* Y3MoC3 (space group Cmcm, #63): r²SCAN states at the Fermi level per eV per atom of its element (Y 4d) 0.51, states at the Fermi level per eV per atom of its element (Mo 4d) 0.38, states at the Fermi level per eV per atom of its element (C 2p) 0.087
* BaCaCu2Zn2 (space group P-3m1, #164): r²SCAN states at the Fermi level per eV per atom of its element (Ba 5d) 0.87, states at the Fermi level per eV per atom of its element (Ca 3d) 0.46, states at the Fermi level per eV per atom of its element (Cu 3d) 0.056, states at the Fermi level per eV per atom of its element (Zn 3d) 0.005
* Y4ZnInO (space group Cmcm, #63): r²SCAN states at the Fermi level per eV per atom of its element (Y 4d) 0.58, states at the Fermi level per eV per atom of its element (Zn 3d) 0.007, states at the Fermi level per eV per atom of its element (In 5s) 0.009, states at the Fermi level per eV per atom of its element (In 5p) 0.26, states at the Fermi level per eV per atom of its element (O 2p) 0.011
* ZnGa8 (space group I4/mmm, #139): r²SCAN states at the Fermi level per eV per atom of its element (Zn 3d) 0.011, states at the Fermi level per eV per atom of its element (Ga 4s) 0.13, states at the Fermi level per eV per atom of its element (Ga 4p) 0.23
* Nb2VGe2 (space group P4/mbm): r²SCAN states at the Fermi level per eV per atom of its element (Nb 4d) 0.49, states at the Fermi level per eV per atom of its element (V 3d) 0.88, states at the Fermi level per eV per atom of its element (Ge 4s) 0.006, states at the Fermi level per eV per atom of its element (Ge 4p) 0.053
* BaSrSn2Bi (space group Imm2, #44): r²SCAN+rVV10 states at the Fermi level per eV per atom of its element (Ba 5d) 0.33, states at the Fermi level per eV per atom of its element (Sr 4d) 0.39, states at the Fermi level per eV per atom of its element (Sn 5s) 0.046, states at the Fermi level per eV per atom of its element (Sn 5p) 0.31, states at the Fermi level per eV per atom of its element (Bi 6s) 0.006, states at the Fermi level per eV per atom of its element (Bi 6p) 0.30
* Mg2NiIrGe2 (space group Ibam): r²SCAN states at the Fermi level per eV per atom of its element (Ni 3d) 0.65, states at the Fermi level per eV per atom of its element (Ir 5d) 0.60, states at the Fermi level per eV per atom of its element (Ge 4s) 0.047, states at the Fermi level per eV per atom of its element (Ge 4p) 0.52
* Sc2Rh5GaB2 (space group P4/mbm, #127): r²SCAN states at the Fermi level per eV per atom of its element (Sc 3d) 0.28, states at the Fermi level per eV per atom of its element (Rh 4d) 0.23, states at the Fermi level per eV per atom of its element (Ga 4s) 0.009, states at the Fermi level per eV per atom of its element (Ga 4p) 0.14, states at the Fermi level per eV per atom of its element (B 2p) 0.15
* Nb2Cr4Al3C3 (space group C2/c, #15): r²SCAN states at the Fermi level per eV per atom of its element (Nb 4d) 0.36, states at the Fermi level per eV per atom of its element (Cr 3d) 0.60, states at the Fermi level per eV per atom of its element (Al 3p) 0.059, states at the Fermi level per eV per atom of its element (C 2p) 0.036
* Y3RhPt2InSn2 (space group Amm2, #38): r²SCAN states at the Fermi level per eV per atom of its element (Y 4d) 0.53, states at the Fermi level per eV per atom of its element (Rh 4d) 0.32, states at the Fermi level per eV per atom of its element (Pt 5d) 0.14, states at the Fermi level per eV per atom of its element (In 5s) 0.016, states at the Fermi level per eV per atom of its element (In 5p) 0.43, states at the Fermi level per eV per atom of its element (Sn 5s) 0.015
* Y2MnRu3 (space group P63/mmc, #194): r²SCAN states at the Fermi level per eV per atom of its element (Y 4d) 0.48, states at the Fermi level per eV per atom of its element (Mn 3d) 0.49, states at the Fermi level per eV per atom of its element (Ru 4d) 0.87
* ZrPd7Ga2 (space group I4/mmm, #139): r²SCAN states at the Fermi level per eV per atom of its element (Zr 4d) 0.48, states at the Fermi level per eV per atom of its element (Pd 4d) 0.17, states at the Fermi level per eV per atom of its element (Ga 4s) 0.17, states at the Fermi level per eV per atom of its element (Ga 4p) 0.28
* KFeTiSe3 (space group P21/m, #11): r²SCAN states at the Fermi level per eV per atom of its element (Fe 3d) 0.51, states at the Fermi level per eV per atom of its element (Ti 3d) 0.81, states at the Fermi level per eV per atom of its element (Se 4p) 0.056
* CaZnAs2 (space group P4/nmm, #129): r²SCAN states at the Fermi level per eV per atom of its element (Ca 3d) 0.21, states at the Fermi level per eV per atom of its element (Zn 3d) 0.001, states at the Fermi level per eV per atom of its element (As 4s) 0.015, states at the Fermi level per eV per atom of its element (As 4p) 0.21
* Nb4C2SbP (space group P-6m2, #187): r²SCAN states at the Fermi level per eV per atom of its element (Nb 4d) 0.75, states at the Fermi level per eV per atom of its element (C 2p) 0.087, states at the Fermi level per eV per atom of its element (Sb 5s) 0.023, states at the Fermi level per eV per atom of its element (Sb 5p) 0.24, states at the Fermi level per eV per atom of its element (P 3p) 0.089
* Cr5Co6Ru (space group Cmmm, #65): r²SCAN states at the Fermi level per eV per atom of its element (Cr 3d) 0.79, states at the Fermi level per eV per atom of its element (Co 3d) 0.24, states at the Fermi level per eV per atom of its element (Ru 4d) 0.57
* V2Pd3Pt4 (space group C2/m, #12): r²SCAN states at the Fermi level per eV per atom of its element (V 3d) 1.42, states at the Fermi level per eV per atom of its element (Pd 4d) 0.52, states at the Fermi level per eV per atom of its element (Pt 5d) 0.58
* SrAg10Al2 (space group Fmmm, #69): r²SCAN states at the Fermi level per eV per atom of its element (Sr 4d) 0.38, states at the Fermi level per eV per atom of its element (Ag 4d) 0.040, states at the Fermi level per eV per atom of its element (Al 3p) 0.39
* La6Ru2N (space group P21/c, #14): r²SCAN states at the Fermi level per eV per atom of its element (La 5d) 0.74, states at the Fermi level per eV per atom of its element (La 4f) 0.069, states at the Fermi level per eV per atom of its element (Ru 4d) 0.39, states at the Fermi level per eV per atom of its element (N 2p) 0.092
* MgHf4Pd15 (space group P4/mmm, #123): r²SCAN states at the Fermi level per eV per atom of its element (Hf 5d) 0.25, states at the Fermi level per eV per atom of its element (Pd 4d) 0.10
* LaNiCN (space group P4/nmm, #129): r²SCAN states at the Fermi level per eV per atom of its element (La 5d) 0.33, states at the Fermi level per eV per atom of its element (La 4f) 0.093, states at the Fermi level per eV per atom of its element (Ni 3d) 0.46, states at the Fermi level per eV per atom of its element (C 2p) 0.25, states at the Fermi level per eV per atom of its element (N 2p) 0.11
* CaLa3Y2Se6 (space group C2/m, #12): r²SCAN+rVV10 states at the Fermi level per eV per atom of its element (Ca 3d) 0.21, states at the Fermi level per eV per atom of its element (La 5d) 0.89, states at the Fermi level per eV per atom of its element (La 4f) 0.19, states at the Fermi level per eV per atom of its element (Y 4d) 0.66, states at the Fermi level per eV per atom of its element (Se 4p) 0.064
* DyV6Sn6 (space group P6/mmm, #191): r²SCAN states at the Fermi level per eV per atom of its element (Dy 5d) 0.14, states at the Fermi level per eV per atom of its element (V 3d) 0.52, states at the Fermi level per eV per atom of its element (Sn 5s) 0.009, states at the Fermi level per eV per atom of its element (Sn 5p) 0.087
* ScMgRuPt (space group F-43m, #216): r²SCAN states at the Fermi level per eV per atom of its element (Sc 3d) 0.40, states at the Fermi level per eV per atom of its element (Ru 4d) 0.71, states at the Fermi level per eV per atom of its element (Pt 5d) 0.16
* V5Ru2Ir (space group I4/mmm, #139): r²SCAN states at the Fermi level per eV per atom of its element (V 3d) 1.05, states at the Fermi level per eV per atom of its element (Ru 4d) 0.49, states at the Fermi level per eV per atom of its element (Ir 5d) 0.43
* La6Co13Bi (space group I4/mcm, #140): r²SCAN states at the Fermi level per eV per atom of its element (La 5d) 0.48, states at the Fermi level per eV per atom of its element (La 4f) 0.056, states at the Fermi level per eV per atom of its element (Co 3d) 0.71, states at the Fermi level per eV per atom of its element (Bi 6s) 0.013, states at the Fermi level per eV per atom of its element (Bi 6p) 0.12
* DyMn2Ge2 (space group I4/mmm, #139): r²SCAN states at the Fermi level per eV per atom of its element (Dy 5d) 0.65, states at the Fermi level per eV per atom of its element (Mn 3d) 0.60, states at the Fermi level per eV per atom of its element (Ge 4s) 0.029, states at the Fermi level per eV per atom of its element (Ge 4p) 0.18
* Sc4BSe3 (space group Cmmm, #65): r²SCAN states at the Fermi level per eV per atom of its element (Sc 3d) 0.47, states at the Fermi level per eV per atom of its element (B 2p) 0.10, states at the Fermi level per eV per atom of its element (Se 4p) 0.045
* Y2Al3Sn (space group Pmm2, #25): r²SCAN states at the Fermi level per eV per atom of its element (Y 4d) 0.68, states at the Fermi level per eV per atom of its element (Al 3p) 0.24, states at the Fermi level per eV per atom of its element (Sn 5s) 0.014, states at the Fermi level per eV per atom of its element (Sn 5p) 0.13
* Ca2PtCu3Ga4 (space group P-4m2, #115): r²SCAN states at the Fermi level per eV per atom of its element (Ca 3d) 0.40, states at the Fermi level per eV per atom of its element (Pt 5d) 0.35, states at the Fermi level per eV per atom of its element (Cu 3d) 0.11, states at the Fermi level per eV per atom of its element (Ga 4s) 0.040, states at the Fermi level per eV per atom of its element (Ga 4p) 0.53
* La2Nb2N5 (space group C2/m, #12): r²SCAN states at the Fermi level per eV per atom of its element (La 5d) 0.14, states at the Fermi level per eV per atom of its element (La 4f) 0.030, states at the Fermi level per eV per atom of its element (Nb 4d) 0.36, states at the Fermi level per eV per atom of its element (N 2p) 0.085
* Sr3PdCu3 (space group C2/m, #12): r²SCAN states at the Fermi level per eV per atom of its element (Sr 4d) 0.46, states at the Fermi level per eV per atom of its element (Pd 4d) 0.15, states at the Fermi level per eV per atom of its element (Cu 3d) 0.059